Calculated properties

According to r2SCAN+U, potassium tin molybdenum fluoride (KSnMoF6) (P3) has an E_f of -2.73 eV atom⁻¹.

At the r2SCAN+rVV10 level, barium silver ruthenium chloride (BaAg2RuCl8) (P-1) shows an E_f of -1.28 eV atom⁻¹.